Sr9P5N [Cm] by PBE0 (remark: doubtful: the cell and its end members may not have kept one structure) -> mixing energy relative to Sr3N2 and Sr3P2 in the C2/m structure 45.73 meV per atom
Sr3PN [Cm] by PET-OMat-S (machine-learned potential) (remark: doubtful: the cell and its end members may not have kept one structure) -> mixing energy relative to Sr3N2 and Sr3P2 in the C2/m structure 79.40 meV per atom